According to optB88-vdW//r²SCAN+rVV10, the reaction [C4H9O3P]H* + MoCl5 → [C4H9O3P]MoCl4* + HCl at a full inhibitor layer of butylphosphonic acid (bound by BuPO3H2 + OH* → PC4H10O3* + H2O; 3.4 per nm²) on amorphous SiO2 surface bearing 4.1 OH groups per nm² (1.45 nm² cell) (remark: not checked against measurements; an unconfirmed saddle; one patch of a glass that a learned potential made; the slab has a lower form) has a TS energy relative to separated reactants of -0.21 eV and a reaction barrier from the adsorbed state of 0.76 eV.
According to r²SCAN+rVV10, the reaction Ru(dmbd)(CO)3 → Ru(dmbd)(CO)2* + CO (Ru(dmbd)(CO)3 = tricarbonyl(2,3-dimethylbutadiene)ruthenium) at a full inhibitor layer of acetic acid (bound by AcOH + NH2* → C2H3O2* + NH3; 4.3 per nm²), less one molecule per cell, on amorphous Si3N4 with 4.3 NH2 and 4.3 NH per nm² (1.16 nm² cell) (remark: not checked against measurements; an unconfirmed saddle; its edge-sharing tetrahedra may be unusually reactive; one patch of a glass that a learned potential made; the slab has a lower form) has a TS energy relative to separated reactants of 1.19 eV, a reaction barrier from the adsorbed state of 1.96 eV and an increase in TS energy caused by the inhibitor, relative to the uninhibited surface, each at its best site of 0.19 eV.
At the optB88-vdW//r²SCAN+rVV10 level, the reaction [C2H6N]* + HfCp2Cl2 → Cl* + [C2H6N]Hf(C5H5)2Cl (HfCp2Cl2 = dichlorobis(cyclopentadienyl)hafnium) at a full inhibitor layer of bis(dimethylamino)dimethylsilane (bound by SiMe2(NMe2)2 → SiC4H12N* + C2H6N*; 1.3 per nm²) on bare W(110) (1.48 nm² cell) (remark: not checked against measurements; from a constrained structure, not a true saddle) shows a TS energy relative to separated reactants of 1.18 eV and a reaction barrier from the adsorbed state of 1.71 eV.
At the r²SCAN+rVV10 level, the reaction Al-O + H2 → Al-H + H-O of one molecule with one Al-O bond in Al2O3 in the amorphous state (at one 1.78 Å bond picked as typical, with the attacked Al bonded to 5 O, and the leaving O to 3 Al at angles of 129° and 136° to the bond) (remark: barely checked against measurements; a learned potential made the glass; other bonds change too; probably about 0.2 eV too low, to judge by coupled cluster on molecules; the search is unsure in glasses with a metal; the attacked bond doesn't fully break; a higher saddle may lie on the way) shows a barrier height ΔE‡ relative to the infinitely separated molecule and glass of 2.93 eV and an activation energy relative to the molecule's lowest-energy state next to the bond of 2.66 eV.
At the optB88-vdW//r²SCAN+rVV10 level, the reaction C4H10O3P* + H2O → BuPO3H2 + OH* at a full inhibitor layer of butylphosphonic acid (bound by BuPO3H2 → PC4H10O3* + ½ H2; 5.7 per nm²) on bare Ru(0001) (1.57 nm² cell) (remark: r2SCAN+rVV10 missed its lab check on layers' densities and losses; a higher saddle may lie on the way; a lower path may exist) shows a TS energy relative to separated reactants of 1.19 eV.
At the optB88-vdW//r²SCAN+rVV10 level, the reaction [C5H13O2Si]* + Ru(tmm)(CO)3 → [C5H13O2Si]Ru(tmm)(CO)2* + CO (Ru(tmm)(CO)3 = tricarbonyl(trimethylenemethane)ruthenium) at a full inhibitor layer of trimethoxy(propyl)silane (bound by Si(nPr)(OMe)3 + H* → SiC5H13O2* + CH4O; 2.5 per nm²) on amorphous HfO2 surface bearing 6.7 OH groups per nm² (1.19 nm² cell) (remark: not checked against measurements; one patch of a glass that a learned potential made) shows a TS energy relative to separated reactants of 1.07 eV, a reaction barrier from the adsorbed state of 1.74 eV, a ΔE_r for forming the adsorbed products from the non-interacting reactants of 0.99 eV and an E(separated products) − E(separated reactants) of 1.01 eV.
According to optB88-vdW//r²SCAN+rVV10, the reaction RuO4 → RuO4* (between the inhibitors) at a full inhibitor layer of benzotriazole (bound by benzotriazole → C6H4N3* + ½ H2; 5.0 per nm²), less one molecule per cell, on bare (100) face of TiN (1.78 nm² cell) (remark: not checked against measurements; the top may be a constrained point on the way into the layer) has a TS energy relative to separated reactants of 0.24 eV.
At the r²SCAN+rVV10 level, the reaction HfCp(NMe2)3 → C11H22HfN3* + H* (by C-H scission; HfCp(NMe2)3 = (cyclopentadienyl)tris(dimethylamido)hafnium) at a full inhibitor layer of ethanol (bound by EtOH → C2H5O* + ½ H2; 4.7 per nm²), less one molecule per cell, on Cu (111), bare (1.48 nm² cell) (remark: not checked against measurements; the inhibitors move aside, over an unknown barrier) shows a TS energy relative to separated reactants of 0.39 eV, a reaction barrier from the adsorbed state of 1.27 eV, an increase in TS energy caused by the inhibitor, relative to the uninhibited surface, each at its best site of 1.03 eV and a ΔE_r for forming the adsorbed products from the non-interacting reactants of 0.06 eV.